At the r2SCAN+SOC level, the (001) surface of IrPtGe2 (P21/m) (18.6 Å film) shows a work function of 4.63 eV.

At the r2SCAN level, the (100) GaLa<sub>4</sub>Sb surface (C2/c) (12.3 Å thick film) shows a work function of 2.60 eV.

According to SOGGA, the (11-20) Sn<sub>4</sub>CuCo surface (R-3m) (4.4 Å thick film) has a work function of 4.29 eV.

According to HSE06, a (100) thin film of AlZnZr<sub>2</sub> (thickness ≈ 11 Å, indexed as {110} in the underlying tetragonal cell, In substituted for the outermost Al) has a work function of 4.00 eV.

According to PBEsol, the (100) AlCu<sub>3</sub>Pt<sub>4</sub> surface (C2/m) (3.9 Å thick film) has a work function of 5.32 eV.

At the r2SCAN level, the (110) surface of Ta8Ni (I4/mmm) (20.2 Å film) shows a work function of 4.89 eV.

At the HSE06 level, an As<sub>Se</sub> center (site 3 of 3) in a sheet of Pt<sub>3</sub>TeS<sub>2</sub>Se<sub>3</sub> (1 of 9 replaced) (remark: doubtful) shows a work function of 5.40 eV.

At the optB88-vdW level, the (110) surface of Zr2AuB2 (Cmmm) (12.2 Å film) shows a work function of 3.76 eV.

According to r2SCAN, the (010) Ti<sub>2</sub>V<sub>2</sub>O<sub>7</sub> surface (C2/m) (8.6 Å thick film) has a work function of 4.75 eV.

At the PBEsol level, a (001) thin film of PtBa<sub>4</sub>P (thickness t ≈ 10 Å (ordered-cell indices), Au substitution at the outermost Pt sites) shows a work function of 2.39 eV.

At the PBEsol level, a (10-10) thin film of Ga<sub>3</sub>RhY<sub>2</sub> (around 14 Å in thickness, indices relative to the ordered structure's axes) shows a work function of 3.11 eV.

According to HSE06, the (101) surface of AuAg5 (P4/mmm) (11.2 Å film) has a work function of 4.17 eV.

According to mTASK, the (101) Al<sub>4</sub>Ta<sub>2</sub>Zr surface (I4/mmm) (12.6 Å thick film) has a work function of 4.24 eV.

At the r2SCAN+SOC level, the (100) Nb<sub>2</sub>Se surface (C2/m) (13.9 Å thick film) shows a work function of 3.95 eV.

At the HSE06 level, the (001) Ni<sub>2</sub>Pt<sub>6</sub>Nb surface (C2/m) (11.5 Å thick film) shows a work function of 5.19 eV.

According to HISS, a (100) thin film of Ga<sub>3</sub>In (thickness ≈ 8 Å, indexed as {110} in the underlying tetragonal cell, Pd substituted for the outermost Ga) has a work function of 4.00 eV.